TaSi₃Ge₄ (P4̄3m) by HSE06 (remark: doubtful: it includes the strain energy of another functional's geometry) -> mixing energy relative to SiGe and TaGe in the F4̄3m structure 168.3 meV atom⁻¹